Calculated properties

| Crystal | Method | Remark | ΔH(298 K) of reaction [kJ mol⁻¹] |
|---|---|---|---|
| gas-phase reaction TaF4(NEt2) → TaF4(NHEt) + C2H4 | CCSD(T)//PBE0-D3(BJ) | not checked against measurements | 73.4 |